Computed values

[DFT-r2SCAN] TaCo4Zn3 (I4/mmm, #139): formation energy from the elements = -0.07 eV per atom
[DFT-r2SCAN] LaY2In (Imm2, #44): formation energy from the elements = -0.30 eV per atom
[DFT-r2SCAN] Ca2PdGe (Amm2, #38): formation energy from the elements = -0.70 eV per atom
[r²SCAN+rVV10] C4H2F2N2O3 (P2_12_12_1, #19): formation energy from the elements = -0.86 eV per atom
[r²SCAN+rVV10] CsYbGeTe3 (Cmcm, #63): formation energy from the elements = -1.02 eV per atom
[r²SCAN+rVV10] MnNbS5 (P2_1/m, #11): formation energy from the elements = -0.89 eV per atom
[DFT-r2SCAN] RbLiGd2S4 (Cmcm, #63): formation energy from the elements = -2.10 eV per atom
[r²SCAN+rVV10] Sr2TeBrCl (C2/m, #12): formation energy from the elements = -2.32 eV per atom
[DFT-r2SCAN] Pa2O5 (C2/c): formation energy from the elements = -3.80 eV per atom
[DFT-r2SCAN] Mn2PdPt (I4/mmm, #139): formation energy from the elements = -0.66 eV per atom
[DFT-r2SCAN] NaSrInF6 (P-31c, #163): formation energy from the elements = -3.33 eV per atom
[DFT-r2SCAN] Ti2FeRhSb2 (R3m, #160): formation energy from the elements = -0.64 eV per atom
[DFT-r2SCAN] Y(TeO3)Cl (Pnma): formation energy from the elements = -2.34 eV per atom
[DFT-r2SCAN] La6RuPdPt2 (R3, #146): formation energy from the elements = -0.73 eV per atom
[r²SCAN+rVV10] ZnTe5 (Cmmm, #65): formation energy from the elements = -0.05 eV per atom
[DFT-r2SCAN] alpha-AlF3 (R-3c): formation energy from the elements = -3.87 eV per atom; vs expt.: formation enthalpy = -3.9136 eV/atom (single crystal, 298.15 K, fluorine combustion calorimetry)
[DFT-r2SCAN] Ag2BiSbSe4 (Imma, #74): formation energy from the elements = -0.26 eV per atom
[r²SCAN+U] CrP4O11 (P2_1/c, #14): formation energy from the elements = -2.29 eV per atom
[DFT-r2SCAN] Ti3NbGe2C2 (P3m1, #156): formation energy from the elements = -0.82 eV per atom
[DFT-r2SCAN] CaCo4In6 (I-42m, #121): formation energy from the elements = -0.09 eV per atom
[r²SCAN+rVV10] K3TlPu2Se6 (C2/m): formation energy from the elements = -1.47 eV per atom
[DFT-r2SCAN] La2AuZn3Al4 (P-4m2, #115): formation energy from the elements = -0.56 eV per atom
[DFT-r2SCAN] BaSr2Zn2 (C2/m, #12): formation energy from the elements = -0.10 eV per atom
[DFT-r2SCAN] TaPd9Sb2 (P4/mmm, #123): formation energy from the elements = -0.40 eV per atom